Computed values

When Rb2SrSn2S4 in C2/m (+1% biaxial strain in the (001) plane) is calculated with r2SCAN, the average electron effective mass is 0.43 m₀.
We ran r2SCAN on Cs2CdTe2 in Ibam and found that its average electron effective mass is 0.26 m₀.